Computed values

compound; symmetry; theory; E_f [eV atom⁻¹]
orthorhombic LiPt2Ca2; Immm; DFT-r2SCAN; -0.89
tetragonal Tl4CuIr3La2; P-4m2; DFT-PBEsol; -0.05